First-principles data

crystal; case; functional; remark; Hf 4f7/2 core-level binding energy (CLBE, from the surface's pre-adsorption vacuum level, aligned to one measured peak) [eV]
amorphous HfO₂ with 6.7 F atoms/nm²; "surface Hf atom (bonded to 3 O and 4 F, and to N of the adsorbate; 2.6 Å below the adsorbate-free surface's top heavy atom) beside intact adsorbed Hf(NMe2)4, coverage 0.84 per nm²"; PBEsol ΔSCF on r2SCAN+rVV10 geometries; "its lab check passed, but had no case like this; one small patch, and a learned potential made the glass; the surface is metastable, as it has a lower form; its calibration, in a metal, may not carry over; less sure for a transition metal in a compound"; 22.10